DFT results

Crystal; Symmetry; System; Theory; Remark; ¹⁷O quadrupolar coupling constant CQ [MHz]; Voronoi spin population of the atom [electrons]
rutile germanium oxide; P4_2/mnm, No. 136; As(Ge) center, charge 0, spin 1/2, about D2h symmetry, nucleus: O with 2 Ge at 1.87 to 1.91 Å and 1 As at 1.93 Å, 1.93 Å from the atom with the most spin, mean of 4 alike; r2SCAN on HSE06 geometries; this charge is never the stable one; 8.21; 0.088
HfZrO4; Pc; W on Hf's site next to a vacancy of O, polar orthorhombic phase, Hf and Zr in alternate (001) planes, charge +1, spin 1/2, on the O site with 2 Hf and 2 Zr at a mean 2.19 Å, about C1 symmetry, nucleus: O with 1 W at 1.94 Å, 1 Hf at 2.19 Å and 1 Zr at 2.21 Å, 1.94 Å from the atom with the most spin; r2SCAN on HSE06 geometries; -; 2.81; 0.050
monoclinic HfO2; P21/c; Lu on Hf's site next to Sn on Hf's site, charge 0, spin 1/2, about C1 symmetry, nucleus: O with 3 Hf at 2.15 to 2.21 Å and 1 O at 2.24 Å, with the most spin; r2SCAN on HSE06 geometries; -; -8.26; 0.519
alpha-Al2O3; R-3c; Si on Al's site next to interstitial O, charge 0, spin 1/2, about C1 symmetry, nucleus: O with 4 Al at 1.86 to 1.98 Å, 4.04 Å from the atom with the most spin; r2SCAN on HSE06 geometries; this charge is never the stable one; 2.02; 0.032
m-zirconium oxide; -; Ca(Zr)-H(i), charge 0, spin 1/2, about C1 symmetry, nucleus: O with 1 H at 1.83 Å, 2 Zr at 2.02 to 2.09 Å and 1 Ca at 2.25 Å, 2.77 Å from the atom with the most spin; r2SCAN on HSE06 geometries; this charge is never the stable one; 1.58; 0.021
anatase titanium(IV) oxide; -; vanadium incorporated on the titanium sublattice, charge -1, spin 1, about C2v symmetry, nucleus: O with 3 Ti at 1.90 to 2.01 Å, 4.28 Å from the atom with the most spin, mean of 2 alike; r2SCAN on HSE06 geometries; -; -0.91; 0.001
zinc monoxide (ZnO); -; Li(Zn)-Na(Zn), charge -1, spin 1/2, about C1 symmetry, nucleus: O with 4 Zn at 1.95 to 1.99 Å, 3.0 Å from the atom with the most spin; r2SCAN on HSE06 geometries; -; -0.60; 0.036
hexagonal lanthanum(III) oxide; -; Y(La)-Zr(La), charge 0, spin 1/2, about Cs symmetry, nucleus: O with 1 Zr at 2.06 Å and 3 La at 2.45 to 2.94 Å, 2.06 Å from the atom with the most spin; r2SCAN on HSE06 geometries; this charge is never the stable one; 0.84; 0.013
zircon-type hafnium(IV) silicate; -; Fe(Hf) center, charge -1, spin 5/2, about D2d symmetry, nucleus: O with 1 Si at 1.63 Å and 2 Hf at 2.12 to 2.27 Å, 4.49 Å from the atom with the most spin, mean of 4 alike; r2SCAN on HSE06 geometries; -; -2.73; 0.006
β-gallia; C2/m, No. 12; K(Ga) center, charge -1, spin 1/2, on the Ga site with 6 O at a mean 2.00 Å, about C1 symmetry, nucleus: O with 3 Ga at 1.85 to 1.97 Å, 2.5 Å from the atom with the most spin; r2SCAN on HSE06 geometries; this charge is never the stable one; 2.73; 0.158